Simulation summary

At the G0W0@ωB97X-D3(BJ)//ωB97X-D3(BJ) level, gaseous InH2(NEt2) (name: (diethylamido)dihydridoindium) (remark: not checked against measurements) shows a vertical ionization energy from occupied level 14 (counted from the HOMO, degenerate levels as one) of 22.6 eV, a vertical ionization energy from occupied level 15 (counted from the HOMO, degenerate levels as one) of 24.2 eV, a vertical ionization energy from occupied level 16 (counted from the HOMO, degenerate levels as one) of 24.3 eV and a vertical ionization energy from occupied level 17 (counted from the HOMO, degenerate levels as one) of 27.2 eV. At the G0W0@ωB97X-D3(BJ)//ωB97X-D3(BJ) level, gaseous PH2(OtBu) (name: (tert-butoxy)phosphine) (remark: not checked against measurements) shows a vertical ionization energy from occupied level 14 (counted from the HOMO, degenerate levels as one) of 20.7 eV, a vertical ionization energy from occupied level 15 (counted from the HOMO, degenerate levels as one) of 22.7 eV, a vertical ionization energy from occupied level 16 (counted from the HOMO, degenerate levels as one) of 25.5 eV and a vertical ionization energy from occupied level 17 (counted from the HOMO, degenerate levels as one) of 31.4 eV.